Computed values

## amorphous In-Zn oxide (In:Zn = 1:2), O atom (bonded to 4 Zn; 2.85 Å from the defect) at two interstitial H from a split H2 (charge 0; as one H on metal and a hydroxyl; the metals nearest to either H are Zn at 1.6 Å, Zn at 2.4 Å, Zn at 2.4 Å, Zn at 2.5 Å and In at 2.6 Å)
HSE06 on r2SCAN geometries results
remark: such values missed their lab check; a learned potential made the glass
¹⁷O NMR quadrupolar coupling parameter C_Q: -2.70 MHz

## substitutional magnesium impurity on a host site 0.7 Å below the stepped (211) face of rhodium
RPBE on rescaled rev-vdW-DF2 geometries results
remark: the same calculation in rev-vdW-DF2 missed its lab check on pure metals
ΔE_sub (Mg from Mg(s), Rh to Rh(s)): -1.40 eV
seg. energy (ref. like site at depth 4.5 Å, negative favors this site): -0.78 eV

## •N≡Ga3 dangling bond with an added Cl, near the interface of Si₃N₄ on polar-face Al₀.₂₅Ga₀.₇₅N, 1.0 Å into the Al0.25Ga0.75N from interface 2, the N face, (000-1), of Al0.25Ga0.75N against Si3N4
HSE06 results
remark: one site in one model; a metastable level; a lower structure may be missing; the passivant doesn't stay bonded at the defect; the defect moves or rebonds away from this site; this method missed its lab check
defect transition level (-1/-2) above E_V of Al₀.₂₅Ga₀.₇₅N: 1.73 eV

## gaseous GeCl2(NMe2), name: dichloro(dimethylamido)germanium
CCSD(T)//ωB97X-D3(BJ) results
remark: not checked against measurements
vertical IE: 8.23 eV
EA (vertical): 2.18 eV
adiabatic electron affinity E_ea: 3.07 eV
anion vertical electron detachment energy (VEDE): 4.01 eV

## decomposition of adsorbed (CH₃)₂NNH₂ to adsorbed N(CH₃)₂ and adsorbed NH₂ on Ru(0001) with 11.8 preadsorbed F atoms per nm², 1.02 nm² cell
rev-vdW-DF2 results
remark: this method missed its lab check on clean surfaces' barriers; the barrier may be too high, as the path starts above the reactants' lowest state
transition-state energy relative to the adsorbed reactant: 1.69 eV
change in apparent activation energy relative to the clean surface, both measured from the gas phase: 0.96 eV

## a-In-Ga-O (cation ratio In:Ga = 1:5), In atom (bonded to 5 O; 3.10 Å from the defect) at interstitial H (charge -1; as H on metal; nearest metals Ga at 1.6 Å, In at 2.3 Å, Ga at 3.0 Å, In at 3.1 Å and Ga at 3.2 Å)
HSE06 on r2SCAN geometries results
remark: such values missed their lab check, which had only other elements; a learned potential made the glass; usually not the lowest form at this charge
¹¹⁵In NMR quadrupolar coupling parameter C_Q: -178 MHz

## Al₇BN₈ (Cm, #8), Pd_B center, an ordered alloy, with the pure elements as reservoirs
r2SCAN with HSE06 band edges results
remark: not converged with the cell's size; not checked against measurements
defect formation energy with E_F halfway between the VBM and CBM: 3.78 eV
favoured charge state with the Fermi energy at the middle of the band gap: -1 e

## WS₂ (tungsten(IV) sulfide), W PKA, 2H polytype, bonded to 6 S, 150-atom cell at 0 K, at r2SCAN+rVV10's lattice, kicked along [-1 0.73 0.27 -0.02], 55° from pointing at a bonded neighbour, on a line that passes 0.8 Å from the W atom 3.1 Å ahead
r2SCAN molecular dynamics results
max. KE of any other atom (E_PKA = 35.7 eV): 13.6 eV
max. KE of any other atom (E_PKA = 42.8 eV): 17.0 eV
max. KE of any other atom (E_PKA = 46.9 eV): 18.7 eV
max. KE of any other atom (E_PKA = 51.4 eV): 20.6 eV

## step HCOOH* → HCO* + OH* on the (321) surface of molybdenum precovered with 1.2 PhEt per nm², 1.67 nm² cell, PhEt: ethylbenzene
harmonic transition-state theory on optB88-vdW//rev-vdW-DF2 results
remark: the same calculation in rev-vdW-DF2 missed its lab check on clean surfaces' barriers; any barrier to entering the layer is left out
log10(reaction probability per collision from the gas) at 300 °C, site blocking by the layer ignored: 0.0

## MoN (molybdenum mononitride) (Pnma, #62), C bound to the N vacancy, C next to 6 Mo, including the vacancy's formation, C taken from CH4 with release of H2, removed N referred to the pure element
r2SCAN results
remark: not checked against measurements; the defect's cell may have distorted, which slightly raises its energy
solution energy E_sol excluding zero-point energy: 2.31 eV
E_sol (with ZPE): 1.76 eV

## bare monoclinic HfO₂(1̄11), reaction NH3 → NH2* + H* (dissociative adsorption), 1.31 nm² cell
transition-state theory on RPBE//r2SCAN+rVV10 results
remark: r2SCAN+rVV10 missed its lab check on barriers
base-10 logarithm of the forward reaction rate constant (s⁻¹) from the adsorbed complex at 100 °C: 3.9
base-10 logarithm of the forward reaction rate constant (s⁻¹) from the adsorbed complex at 200 °C: 5.6
base-10 logarithm of the forward reaction rate constant (s⁻¹) from the adsorbed complex at 300 °C: 6.8
base-10 logarithm of the forward reaction rate constant (s⁻¹) from the adsorbed complex at 400 °C: 7.6

## AlN(10-10), with one NH2 on each top Al and one H on each top N, band of the symmetric Hf-N stretch of NH2 bonded to Hf (one mode per cell) at the reacting site after the step N-H* + N-Hf(NH2)3* → (N)2Hf(NH2)2* + NH3 (earlier: HfCl4 binds at N-H and loses Cl as HCl, then NH3 replaces the grafted group's Cl with NH2, releasing HCl (three times)), 0.9 nm² cell
r2SCAN+rVV10 results
remark: not checked against measurements; the product may have lower forms; less sure, as it couples to atoms that were held
per-cell infrared absorption intensity for light polarized normal to the surface: 47 km/mol

## β-Si3N4(0001) with 6.0 NH2 and 6.0 NH per nm², band of the N-H stretch of weakly hydrogen-bonded NH2 bonded to Hf and Si (the lower in wavenumber of 2 such; one mode per cell) at the reacting site after the step N-H* + HfI4 → N-HfI3* + HI, 1.5 nm² cell
PBEsol results
remark: not checked against measurements; the product may have lower forms
per-cell infrared absorption intensity for light polarized normal to the surface: 44 km/mol

## In-Ga-Zn oxide (amorphous, 5:1:3 metal atomic ratio), In atom (bonded to 6 O; 3.32 Å from the defect) at an O vacancy holding one H (charge +1; as H on metal; the missing O was bonded to 2 In and 2 Zn; nearest metals Zn at 1.8 Å, In at 2.2 Å, In at 2.2 Å, Zn at 2.9 Å and Zn at 3.5 Å)
r2SCAN results
remark: such values missed their lab check, which had only other elements; a learned potential made the glass
¹¹⁵In NMR quadrupolar coupling parameter C_Q: -247 MHz
quadrupole asymmetry parameter η: 0.61

## Ge (germanium), As_Ge–S_Ge center, in its lowest form at each charge
HSE06 results
relaxation volume (charge state +1, electron reservoir at the VBM): 4.3 Å^3
relaxation volume for q = +1, E_F at the CBM: 12.4 Å^3
biaxial strain coefficient of the formation energy ((001) plane, tensile strain positive) in charge state +1, Fermi energy at the valence-band maximum: -25 meV/%
rate of change of the formation energy with uniaxial-stress tensile strain along [110], q = +1, Fermi energy at the valence band edge, lowest value over orientations: -63 meV/%
max. dE_f/dε over orientations (uniaxial stress ∥ [110], tensile ε > 0, q = +1, E_F = E_VBM): 38 meV/%

## zircon-type ZrSiO₄, F_O–N_O center, charge 0, atom: Si with 2 O at 1.61 Å, 1 N at 1.62 Å and 1 F at 1.71 Å, 1.6 Å from the defect
PBEsol ΔSCF on r2SCAN geometries results
remark: such values missed their lab check; the frozen core may make Si's shifts 10 to 20% too large
Si 2p core-level shift relative to the perfect crystal: -0.05 eV

## In-Ga-Zn oxide (amorphous, 3:2:1 metal atomic ratio), O atom (bonded to 3 In and 1 Ga; 2.50 Å from the defect) at an O vacancy holding one H (charge -1; as H on metal; the missing O was bonded to 2 In and 1 Ga; nearest metals Ga at 1.9 Å, In at 2.3 Å, In at 2.3 Å, In at 3.3 Å and In at 3.5 Å)
HSE06 on r2SCAN geometries results
remark: such values missed their lab check; a learned potential made the glass; it may ionize in a larger cell; metals trap two of the electrons, and in HSE06 such forms are almost never as stable as charge +1
¹⁷O NMR quadrupolar coupling parameter C_Q: 3.50 MHz

## 2H-MoSe₂ (space group P63/mmc) with I replacing 1% of the Se atoms (3.2×10²⁰ cm⁻³), bulk layered crystal, periodic array of neutral dopants, at the undoped r2SCAN+rVV10 lattice, no spin-orbit coupling
r2SCAN on r2SCAN+rVV10 geometries results
remark: not checked against measurements; the sampled k-points may miss some valleys
ε_F − ε_c for the undoped host with a jellium background at matched electron concentration: 0.083 eV

## an O vacancy with added H near the interface of SiO2 on the polar faces of GaN, 2.5 Å into the amorphous SiO2 from interface 1, the Ga face, (0001), of GaN against SiO2
HISS results
remark: one site in one model; the defect moves or rebonds away from this site; the passivant doesn't stay bonded at the defect; not checked against measurements
passivation energy referenced to molecular H₂ (negative = exothermic, E_F at mid-gap of GaN): -0.90 eV

## In-Ga-Zn oxide (amorphous, 1:4:1 metal atomic ratio), O atom (of a hydroxyl; neighbours Ga at 2.00 Å (which has 5 O), Zn at 2.00 Å (4 O), Zn at 2.12 Å (4 O); H at 0.981 Å; 0.98 Å from the defect) at interstitial H (charge -1; as a hydroxyl; nearest metals Zn at 2.4 Å, Ga at 2.5 Å, Zn at 2.6 Å, Ga at 2.6 Å and In at 3.1 Å)
HSE06 ΔSCF on r2SCAN geometries results
remark: a learned potential made the glass; metals trap two of the electrons, and in HSE06 such forms are almost never as stable as charge +1; includes a lasting rearrangement of the glass; without the cell's charged background, about 0.2 eV higher per unit of positive charge
O 1s BE shift vs. mean O BE of the defect-free film: 1.09 eV

## an extra Ni atom in amorphous MgAl2O4, charge -1, Fermi level at mid-gap, mean over cells' lowest sites
DD-PBE0 on r2SCAN geometries results
remark: not checked against measurements; a learned potential made the glass
solution energy relative to a free Ni atom: 1.33 eV

## BN (boron nitride) (F4̄3m, #216), cleavage along the (111) plane, cut between atomic planes 1.56 Å apart, with B outermost on one side and N on the other
r2SCAN results
rigid decohesion energy at an opening of 0.15 Å: 0.539 J m-2
rigid decohesion energy at an opening of 0.3 Å: 1.729 J m-2
rigid decohesion energy at an opening of 0.45 Å: 3.174 J m-2
rigid decohesion energy at an opening of 0.5 Å: 3.674 J m-2
rigid decohesion energy at an opening of 0.6 Å: 4.670 J m-2
rigid decohesion energy at an opening of 0.8 Å: 6.570 J m-2

## InGaZnO₄ (indium gallium zinc oxide) (P2/m, #10), Re_Ga center, Ga and Zn ordered in rows, charge +2, spin 1, about Cs symmetry, nucleus: In with 6 O at 2.13 to 2.25 Å, 3.69 Å from the atom with the most spin, mean of 2 alike
PBEsol on HSE06 geometries results
remark: the isotropic part lacks core polarization
Fermi contact hyperfine parameter a of ¹¹⁵In: 63.7 MHz
b(¹¹⁵In) (A∥ = a + 2b): 2.52 MHz

## a shorted capacitor of tetragonal (P4mm) PbZr0.5Ti0.5O3 (001) between Rh-ended RhAl(001) electrodes, 16 cation planes thick, ending in (Zr,Ti)O2 below and PbO above, ordered alloy, CsCl-type RhAl strained to fit the film, abrupt single-domain model
r2SCAN+rVV10 results
remark: not checked against measurements; the electrode is strained by up to 5.2%; a band edge is near the Fermi level in r2SCAN+rVV10, so carriers may spill into the film
difference in average electron barrier height of the two interfaces (polarization up minus down): 0.51 eV

## oxidation by aqueous H₂O₂ of the Si–Si bond in silicon modeled as a Si(OH)₃–SiH₂OH cluster, 3 further explicit waters, etchant at 1 mol/L, multistep oxidation
DLPNO-CCSD(T)/CBS//B3LYP-D4 plus ωB97M-V/SMD solvation results
remark: this method missed its lab check
ΔG‡ at 25 °C (maximum rise in G from the reactants or any prior minimum): 90.0 kJ mol⁻¹
log10(k_Eyring/s⁻¹) per bond at 25 °C with 1 mol/L etchant: -3.0

## bare monoclinic ZrO₂(1̄11), reaction InMe3 → InMe2* + Me* (dissociative adsorption), 1.33 nm² cell
r2SCAN+rVV10 results
highest occupied level of the slab relative to the vacuum level before the reaction: -6.88 eV
slab LUMO energy relative to vacuum before the reaction step: -2.72 eV
Δμ_z (outward), adsorbed-product state minus pre-step surface: 0.05 e Å

## polar orthorhombic (Pca21) Hf0.5Zr0.5O2 with La on 6.25% of the cation sites, Gd on 6.25% of the cation sites and compensating vacancies on 3.12% of the O sites, stress-free, one quasi-random Hf14Zr14La2Gd2O62 cell, uniform polarization reversal with oxygen crossing the cation planes, through Pbcm
PBEsol results
remark: not checked against measurements
energy barrier to polarisation reversal, ΔE_b: 157.3 meV per formula unit
energy difference between the reversed and initial states at fixed dopant positions: 34.6 meV per formula unit
spontaneous polarization P_s (half the switched charge along c): 70.0 μC/cm²

## polar Pca2₁ phase of HfO₂ with 12.5 cat.% Gd and compensating vacancies on 3.12% of O sites, (111) film at 0% biaxial strain, one quasi-random Hf28Gd4O62 cell, uniform polarization reversal with the polar and spacer layers swapping roles
LDA results
remark: not checked against measurements; includes an atom's hop to another site
energy barrier to polarisation reversal, ΔE_b: 45.9 meV per formula unit
energy difference between the reversed and initial states at fixed dopant positions: 37.2 meV per formula unit
spontaneous polarization P_s (half the switched charge along c): 44.5 μC/cm²

## fully strained Al₀.₂₅Ga₀.₇₅As on (001) GaAs, As atom (bonded to 1 Al at 2.43 Å and 3 Ga at 2.45 to 2.48 Å; 4.1 Å from the defect's centre; 4.9 Å into the Al0.25Ga0.75As from the interface) at Ga on As's site (charge -1; spin moment 1 μB; 4.9 Å into the Al0.25Ga0.75As from the interface) in a stack
PBEsol ΔSCF on HSE06 geometries results
remark: atoms' shifts narrowly missed their lab check; one small model of the interface; the alloy is an ordered stand-in; not converged with the cell's size; includes this model's interface dipole
As 3d initial-state shift with respect to the average binding energy in the interior of the GaAs without the defect: -0.40 eV
final-state contribution to the As 3d binding-energy shift relative to the mean line inside defect-free GaAs: 0.05 eV

## inward diffusion of P at the Si-terminated PtSi(011) surface, axes b < a < c, 1.3 P atoms/nm², from its most stable site on the surface to that up to 2.37 Å deep
rev-vdW-DF2 + harmonic transition-state theory results
remark: not checked against measurements; the saddle leads to a state with a displaced host atom
log₁₀(k/s⁻¹) at 200 °C: -16.5
log₁₀(k/s⁻¹) at 300 °C: -11.4
log₁₀(k/s⁻¹) at 400 °C: -7.9

## dissociation of Ta(NH₂)F₅* into Ta(NH₂)F₄* and F* on N-terminated ε-TaN(101̄1)
harmonic transition-state theory on rev-vdW-DF2 results
remark: this method missed its lab check on barriers
log10 k_b (s⁻¹ per site, unit coverages) at 300 °C: -2.0

## diffusion of the interstitial C along the coincidence interface of Al3Sc(111) with two sheets of graphene, matched at 3:16 surface cells, rotated by 30°, graphene strained by 1.8% and 1.8%
rev-vdW-DF2 results
remark: the same calculation in r2SCAN missed its lab check; an idealized interface
segregation energy relative to the same defect in bulk Al₃Sc (negative = favourable): -0.59 eV